Formula & Space group & Functional & Bulk modulus [GPa] \\
\hline
strontium platinum oxide Sr$_{2}$Pt$_{7}$O$_{18}$ & P$\bar{1}$ & r2SCAN meta-GGA & 141 \\
intermetallic Hf$_{3}$MoRu$_{2}$ & P4/mmm & r2SCAN meta-GGA & 194 \\